First-principles data

compound, symmetry, functional, EFG tensor eigenvalue V_zz for Pt [×10²¹ V/m²], asymmetry parameter of the electric field gradient at Pt
Sr2PtCu3Sn4, P-4m2, r²SCAN, 3.15, 0.00